PET-OMAD-S (machine-learned potential) run on TiWN2 [Pmm2, No. 25] finished: average volume per atom = 9.7 A^3/atom
HSE run on TiAlC2 [P4/mmm, No. 123] (remark: without LO-TO splitting) finished: highest phonon wavenumber at q = 0 (without LO–TO splitting) = 611 cm⁻¹
GGA-PBEsol run on SrAgZn2Ga [Imm2, No. 44] finished: incompressibility = 60 GPa
HSE run on Cu3Zn2Al [Cmmm, No. 65] finished: lowest ω_opt(Γ) (< 0 if imaginary) = 23.59 cm⁻¹
PET-OMAD-S (machine-learned potential) run on IrAgCu3 [Cm, No. 8] finished: incompressibility = 174 GPa
HSE run on Al4NP2Bi [P-4m2] (remark: without LO-TO splitting) finished: highest phonon wavenumber at q = 0 (without LO–TO splitting) = 495 cm⁻¹
HSE run on Sr2BaAl [P4mm, No. 99] finished: formation enthalpy = -0.06 eV per atom
GGA-PBEsol run on NiCuAl [Cmcm, No. 63], +2.4% biaxial strain in the (010) plane finished: lowest ω_opt(Γ) (< 0 if imaginary) = 89.77 cm⁻¹